Simulation summary

low-density amorphous structure of InGaZnO4 at 5.24 grams per cubic centimetre, Ga atom (bonded to 4 O; 2.60 Å from the defect) at an O vacancy (charge +2; the missing O was bonded to 2 Ga and 2 Zn; nearest metals Zn at 1.8 Å, Zn at 2.5 Å, Ga at 2.5 Å, Ga at 2.6 Å and Zn at 3.5 Å) by r2SCAN (remark: not checked against measurements; a learned potential made the glass; includes a lasting rearrangement of the glass; without the cell's charged background, about 0.2 eV higher per unit of positive charge; with the core hole its sign may differ) -> initial-state Ga 1s core-level shift (CLS) from the mean Ga binding energy in the defect-free film -0.31 eV, initial-state Ga 1s core-level binding energy shift relative to the same atom in the defect-free structure -0.45 eV